1. CaGeTe$_{2}$ in R-3m: r²SCAN+rVV10 net magnetization 0.00 Bohr magnetons per atom
2. intermetallic Ba$_{2}$Ga in C2/m: optB86b-vdW net magnetization 0.00 Bohr magnetons per atom
3. triclinic bismuth orthoniobate: DFT (r2SCAN) net magnetization 0.00 Bohr magnetons per atom
4. BaSiP$_{2}$ in C2/c: DFT (r2SCAN) net magnetization 0.00 Bohr magnetons per atom
5. zirconium gallium carbide (Zr$_{4}$GaC$_{2}$) in Cmcm: DFT (r2SCAN) net magnetization 0.00 Bohr magnetons per atom
6. lithium barium arsenide (LiBaAs) in P-6m2: DFT (r2SCAN) net magnetization 0.00 Bohr magnetons per atom
7. intermetallic HoFeCo in Imma: DFT (r2SCAN) (remark: 4f moments left out) net magnetization 1.05 Bohr magnetons per atom
8. ErFe2Ge2 in I4/mmm: DFT (r2SCAN) (remark: 4f moments left out) net magnetization 1.05 Bohr magnetons per atom
9. cupric molybdate-III: DFT (r2SCAN) net magnetization 0.00 Bohr magnetons per atom
10. K$_{3}$Ta$_{3}$O$_{12}$B$_{2}$ in P-62m: r²SCANh net magnetization 0.00 Bohr magnetons per atom
11. Zn$_{2}$GeSiN$_{4}$ in Pmn2$_{1}$: hybrid DFT (HSE06) net magnetization 0.00 Bohr magnetons per atom
12. intermetallic AcPd$_{2}$Bi$_{2}$ in P2$_{1}$/m: r²SCAN+rVV10 net magnetization 0.00 Bohr magnetons per atom